Simulation summary

elementary step Al(C2H5)3* → Al(C2H5)2* + C2H5* on Al3Sc(111) (Al/Sc termination) precovered with 5.2 C2H5 per nm², 1.16 nm² cell by rev-vdW-DF2 (remark: the layer rearranges into a higher form than its reference, and a lower one may exist) → Al-C distance in the transition state (breaking bond) 2.87 Å, magnitude of the transition state's imaginary frequency (rigid slab) 90 cm-1, net Bader charge on the adsorbate in the transition state -0.74 e, zero-point correction to the forward barrier 0.05 eV
amorphous In-Ga-Zn oxide (In:Ga:Zn = 2:3:1), Ga atom (neighbours O at 1.81, 1.83, 1.87 and 1.88 Å; nearest metal In at 2.93 Å; 3.88 Å from the defect) at interstitial H (charge +1; as a hydroxyl; nearest metals Ga at 2.3 Å, Ga at 2.6 Å, In at 2.6 Å, In at 3.0 Å and Ga at 3.0 Å) by HSE06 on r2SCAN geometries (remark: such values missed their lab check; a learned potential made the glass) → quadrupole coupling C_Q of ⁷¹Ga -24.5 MHz, field-gradient asymmetry η 0.46
isolated F adatom on 2% biaxially compressed free-standing monolayer 2H-MoS2 by rev-vdW-DF2 (remark: such values missed their lab check) → transition level above valence band (+1/0) 0.35 eV, transition level below conduction band (+1/0) 1.46 eV, transition level relative to the vacuum level (+1/0) -5.72 eV, transition level above valence band (0/-1) 0.91 eV, transition level below conduction band (0/-1) 0.90 eV, transition level relative to the vacuum level (0/-1) -5.16 eV
beta-silicon carbide, carbon self-interstitial (C_i), 3C polytype, charge +1, D2 but nearly D2d symmetry by HSE06 at r2SCAN's lattice → bond length C-C (at the defect) 1.309 Å